Simulation summary

Calculations on a recoiling Te atom in Sb2Te3 (tetradymite structure, bonded to 3 Sb, 140-atom cell at 0 K, at r2SCAN+rVV10's lattice, kicked about 3° off [10-10], 64° from pointing at a bonded neighbour, on a line that passes 1.8 Å from the Sb atom 4.9 Å ahead, one trajectory after a recoil of 8.29 eV) with r2SCAN molecular dynamics yield a residual Sb vacancy count of 0.00, a residual Te vacancy count of 1, a final N_int + N_off-site + N_antisite of 2, a number of same-species replacements of 0.00 and a final PKA displacement of 3.6 angstrom.